Computed values

amorphous In-Zn oxide (In:Zn = 1:3), O atom (bonded to 1 In and 3 Zn at 1.90 to 2.16 Å), defect-free, quenched sample 7 / HSE06 on r2SCAN geometries (remark: such values missed their lab check; a learned potential made the glass) / electric quadrupole coupling constant C_Q of the O-17 nucleus 3.69 MHz
amorphous GaZnO_x (Ga/Zn = 1/5), O atom (bonded to 4 Zn; 3.51 Å from the defect) at an O vacancy (charge 0; the missing O was bonded to 4 Zn; nearest metals Zn at 1.5 Å, Zn at 1.5 Å, Zn at 1.9 Å, Zn at 2.4 Å and Zn at 3.4 Å) / r²SCAN (remark: such values missed their lab check; a learned potential made the glass) / electric quadrupole coupling constant C_Q of the O-17 nucleus 3.13 MHz / η$_{Q}$ 0.12
a-InGaZnO (In:Ga:Zn = 3:2:1), O atom (bonded to 2 In and 2 Ga; 2.69 Å from the defect) at an O vacancy (charge 0; the missing O was bonded to 2 In and 2 Ga; nearest metals Ga at 1.7 Å, Ga at 1.8 Å, In at 2.0 Å, In at 2.4 Å and In at 3.5 Å) / r²SCAN (remark: such values missed their lab check; a learned potential made the glass; includes a lasting rearrangement of the glass) / electric quadrupole coupling constant C_Q of the O-17 nucleus -3.48 MHz / η$_{Q}$ 0.86
amorphous In-Ga-Zn oxide (In:Ga:Zn = 1:3:2), O atom (bonded to 1 In, 1 Ga and 2 Zn; 3.10 Å from the defect) at interstitial H (charge -1; as a hydroxyl; nearest metals Zn at 2.6 Å, Zn at 2.7 Å, Ga at 2.7 Å, In at 2.8 Å and Ga at 2.9 Å) / LAK on r2SCAN geometries (remark: such values missed their lab check; a learned potential made the glass; metals trap two of the electrons, and in HSE06 such forms are almost never as stable as charge +1; the sign means little, as η is near 1) / electric quadrupole coupling constant C_Q of the O-17 nucleus -2.13 MHz
amorphous GaZnO_x (Ga/Zn = 5/1), O atom (bonded to 2 Ga and 1 Zn at 1.83 to 1.94 Å), sample 4, generated by quenching, no defect introduced / r²SCAN (remark: such values missed their lab check; a learned potential made the glass) / electric quadrupole coupling constant C_Q of the O-17 nucleus 4.80 MHz / η$_{Q}$ 0.60
amorphous InGaO_x (In/Ga = 1/2), O atom (bonded to 1 In and 2 Ga; 2.52 Å from the defect) at an O vacancy with one H 2.3 Å away (charge -1; as H on metal; the missing O was bonded to 1 In and 3 Ga; the metals nearest to the vacant site are Ga at 1.6 Å, Ga at 1.7 Å, Ga at 2.3 Å, In at 2.7 Å and Ga at 3.3 Å) / r²SCAN (remark: such values missed their lab check; a learned potential made the glass; metals trap two of the electrons, and in HSE06 such forms are almost never as stable as charge +1; the sign means little, as η is near 1) / electric quadrupole coupling constant C_Q of the O-17 nucleus -4.13 MHz / η$_{Q}$ 0.99
amorphous InZnO_x (In/Zn = 2/1), O atom (bonded to 3 In at 2.02 to 2.07 Å), sample 6, generated by quenching, no defect introduced / HSE06 on r2SCAN geometries (remark: such values missed their lab check; a learned potential made the glass) / electric quadrupole coupling constant C_Q of the O-17 nucleus 5.41 MHz
amorphous In-Ga-Zn oxide (In:Ga:Zn = 3:1:2), O atom (bonded to 1 In and 2 Ga; 3.41 Å from the defect) at interstitial H (charge -1; as H on metal; nearest metals Zn at 1.6 Å, Zn at 1.8 Å, Zn at 3.0 Å, Zn at 3.6 Å and Ga at 3.7 Å) / LAK on r2SCAN geometries (remark: such values missed their lab check; a learned potential made the glass; usually not the lowest form at this charge; includes a lasting rearrangement of the glass) / electric quadrupole coupling constant C_Q of the O-17 nucleus 4.72 MHz
amorphous InGaO_x (In/Ga = 1/5), O atom (bonded to 1 In and 2 Ga; 2.44 Å from the defect) at interstitial H (charge -1; as H on metal; nearest metals Ga at 1.5 Å, Ga at 2.6 Å, Ga at 2.7 Å, In at 2.8 Å and Ga at 3.1 Å) / HSE06 on r2SCAN geometries (remark: such values missed their lab check; a learned potential made the glass; usually not the lowest form at this charge; includes a lasting rearrangement of the glass) / electric quadrupole coupling constant C_Q of the O-17 nucleus 5.55 MHz
amorphous In-Zn oxide (In:Zn = 1:5), O atom (bonded to 4 Zn; 2.83 Å from the defect) at an O vacancy with one H 4.0 Å away (charge -1; as H on metal; the missing O was bonded to 4 Zn; the metals nearest to the vacant site are In at 1.9 Å, Zn at 2.0 Å, Zn at 2.0 Å, Zn at 2.0 Å and In at 3.2 Å) / r²SCAN (remark: such values missed their lab check; a learned potential made the glass; it may ionize in a larger cell; metals trap two of the electrons, and in HSE06 such forms are almost never as stable as charge +1) / electric quadrupole coupling constant C_Q of the O-17 nucleus 2.41 MHz / η$_{Q}$ 0.55
a-InGaZnO (In:Ga:Zn = 2:3:1), O atom (bonded to 1 In, 2 Ga and 1 Zn; 2.89 Å from the defect) at interstitial H (charge -1; as a hydroxyl; nearest metals Ga at 2.5 Å, In at 2.7 Å, Ga at 2.9 Å, In at 2.9 Å and Ga at 3.1 Å) / HSE06 on r2SCAN geometries (remark: such values missed their lab check; a learned potential made the glass; metals trap two of the electrons, and in HSE06 such forms are almost never as stable as charge +1) / electric quadrupole coupling constant C_Q of the O-17 nucleus 4.22 MHz
a-InGaZnO (In:Ga:Zn = 4:1:1), O atom (bonded to 3 In and 1 Zn; 3.71 Å from the defect) at an O vacancy holding two H (charge +2; as one H on metal and a hydroxyl; the missing O was bonded to 3 In and 1 Zn; nearest metals In at 2.1 Å, In at 2.3 Å, Zn at 2.3 Å, In at 2.6 Å and Ga at 3.3 Å) / r²SCAN (remark: such values missed their lab check; a learned potential made the glass; the sign means little, as η is near 1) / electric quadrupole coupling constant C_Q of the O-17 nucleus 2.31 MHz / η$_{Q}$ 0.96
amorphous Ga-Zn oxide (Ga:Zn = 1:1), O atom (neighbours Ga at 1.82 Å (which has 4 O), Zn at 1.93 Å (4 O), Zn at 1.97 Å (3 O); 3.02 Å from the defect) at interstitial H (charge -1; as H on metal; nearest metals Zn at 1.6 Å, Zn at 1.8 Å, Ga at 2.8 Å, Zn at 2.9 Å and Zn at 2.9 Å) / r²SCAN (remark: such values missed their lab check; a learned potential made the glass; usually not the lowest form at this charge; the sign means little, as η is near 1) / electric quadrupole coupling constant C_Q of the O-17 nucleus 4.21 MHz / η$_{Q}$ 0.93
amorphous GaZnO_x (Ga/Zn = 2/1), O atom (bonded to 2 Ga and 2 Zn; 2.67 Å from the defect) at interstitial H (charge -1; as H on metal; nearest metals Ga at 1.6 Å, Zn at 1.9 Å, Ga at 3.0 Å, Ga at 3.3 Å and Ga at 3.6 Å) / r²SCAN (remark: such values missed their lab check; a learned potential made the glass; usually not the lowest form at this charge; includes a lasting rearrangement of the glass) / electric quadrupole coupling constant C_Q of the O-17 nucleus 3.95 MHz / η$_{Q}$ 0.68
amorphous InGaO_x (In/Ga = 1/1), O atom (bonded to 2 In and 1 Ga at 1.81 to 2.03 Å), sample 7, generated by quenching, no defect introduced / HSE06 on r2SCAN geometries (remark: such values missed their lab check; a learned potential made the glass) / electric quadrupole coupling constant C_Q of the O-17 nucleus 5.18 MHz
amorphous InZnO_x (In/Zn = 1/2), O atom (bonded to 1 In and 3 Zn; 3.12 Å from the defect) at an O vacancy holding two H (charge 0; as two H on metals; the missing O was bonded to 2 In and 2 Zn; nearest metals Zn at 1.9 Å, In at 2.4 Å, Zn at 2.6 Å, In at 2.8 Å and Zn at 3.0 Å) / r²SCAN (remark: such values missed their lab check; a learned potential made the glass) / electric quadrupole coupling constant C_Q of the O-17 nucleus -3.09 MHz / η$_{Q}$ 0.85
amorphous Ga-Zn oxide (Ga:Zn = 1:2), O atom (bonded to 1 Ga and 3 Zn; 3.99 Å from the defect) at interstitial H (charge +1; as a hydroxyl; nearest metals Zn at 2.4 Å, Ga at 2.4 Å, Zn at 2.5 Å, Zn at 2.7 Å and Ga at 2.9 Å) / LAK on r2SCAN geometries (remark: such values missed their lab check; a learned potential made the glass) / electric quadrupole coupling constant C_Q of the O-17 nucleus 1.78 MHz
a-InGaZnO (In:Ga:Zn = 1:2:1), O atom (bonded to 2 Ga and 1 Zn; 3.45 Å from the defect) at an O vacancy holding two H (charge 0; as two H on metals; the missing O was bonded to 2 Ga and 1 Zn; nearest metals Ga at 1.7 Å, Zn at 2.6 Å, Ga at 2.6 Å, Ga at 3.1 Å and Ga at 3.1 Å) / r²SCAN (remark: such values missed their lab check; a learned potential made the glass; includes a lasting rearrangement of the glass) / electric quadrupole coupling constant C_Q of the O-17 nucleus 5.62 MHz / η$_{Q}$ 0.56
amorphous In-Ga-Zn oxide (In:Ga:Zn = 1:1:2), O atom (bonded to 2 Ga and 1 Zn; to 2 Ga without the defect; 3.68 Å from the defect) at interstitial H (charge +1; as a hydroxyl; nearest metals Ga at 2.5 Å, In at 2.7 Å, Zn at 2.7 Å, Zn at 2.7 Å and Zn at 2.9 Å) / HSE06 on r2SCAN geometries (remark: such values missed their lab check; a learned potential made the glass) / electric quadrupole coupling constant C_Q of the O-17 nucleus 5.79 MHz
amorphous InGaO_x (In/Ga = 2/1), O atom (bonded to 2 In and 2 Ga; 3.07 Å from the defect) at an O vacancy (charge 0; the missing O was bonded to 4 In; nearest metals In at 1.7 Å, In at 1.9 Å, In at 2.3 Å, In at 2.4 Å and Ga at 3.5 Å) / LAK on r2SCAN geometries (remark: such values missed their lab check; a learned potential made the glass; it may ionize in a larger cell) / electric quadrupole coupling constant C_Q of the O-17 nucleus 2.18 MHz
a-InGaZnO (In:Ga:Zn = 2:1:3), O atom (bonded to 2 Ga and 1 Zn at 1.82 to 2.01 Å), sample 3, generated by quenching, no defect introduced / r²SCAN (remark: such values missed their lab check; a learned potential made the glass) / electric quadrupole coupling constant C_Q of the O-17 nucleus 5.51 MHz / η$_{Q}$ 0.39
a-InGaZnO (In:Ga:Zn = 3:1:1), O atom (bonded to 3 In; 3.56 Å from the defect) at interstitial H (charge +1; as a hydroxyl; nearest metals Zn at 2.3 Å, Zn at 2.5 Å, In at 2.6 Å, In at 2.8 Å and In at 2.8 Å) / LAK on r2SCAN geometries (remark: such values missed their lab check; a learned potential made the glass; includes a lasting rearrangement of the glass) / electric quadrupole coupling constant C_Q of the O-17 nucleus 4.56 MHz
amorphous InGaZnO4, O atom (bonded to 1 In and 2 Ga; 2.41 Å from the defect) at an O vacancy holding one H (charge -1; as H on metal; the missing O was bonded to 2 Ga and 1 Zn; nearest metals Ga at 1.5 Å, Ga at 1.5 Å, Zn at 2.0 Å, Zn at 3.8 Å and In at 3.8 Å) / r²SCAN (remark: such values missed their lab check; a learned potential made the glass; metals trap two of the electrons, and in HSE06 such forms are almost never as stable as charge +1) / electric quadrupole coupling constant C_Q of the O-17 nucleus 7.05 MHz / η$_{Q}$ 0.27
amorphous In-Ga-Zn oxide (In:Ga:Zn = 2:1:1), O atom (bonded to 3 In and 1 Ga; 3.44 Å from the defect) at an O vacancy with one H 2.6 Å away (charge -1; as H on metal; the missing O was bonded to 1 In, 1 Ga and 2 Zn; the metals nearest to the vacant site are Ga at 1.6 Å, In at 1.7 Å, Zn at 2.2 Å, Zn at 2.3 Å and Zn at 3.6 Å) / HSE06 on r2SCAN geometries (remark: such values missed their lab check; a learned potential made the glass; metals trap two of the electrons, and in HSE06 such forms are almost never as stable as charge +1) / electric quadrupole coupling constant C_Q of the O-17 nucleus -2.95 MHz